r²SCAN run on InTi2NbB (space group #123) finished: volume = 16.4 Å³ per atom
SevenNet-l3i5 (machine-learned potential) run on V2GaInO8 (space group #12) finished: Voigt–Reuss–Hill shear modulus = 40.60 GPa, Hill-averaged Young's modulus = 104.3 GPa, Poisson's ratio (Hill) = 0.285, polycrystalline longitudinal sound velocity = 5.577 km s⁻¹, transverse sound velocity vt of the polycrystalline aggregate = 3.060 km s⁻¹, elastic Debye temperature θD = 429.5 K
HSE run on Al2GaCu2 (space group #164) finished: electronic DOS in a window of about ±0.2 eV centered on the Fermi energy = 0.247 states/eV per atom
PET-MAD-S 1.6 (machine-learned potential) run on GaPtSc (space group #187) finished: bulk elastic modulus = 119 GPa